First-principles data

| Formula | Theory | Remark | Energy of dissociation at 0 K [eV] |
|---|---|---|---|
| the gas-phase dissociation SnMe3I⁻ → SnMe2I + CH3⁻ | ωB97M-V//ωB97X-D3(BJ) | not checked against measurements | 3.38 |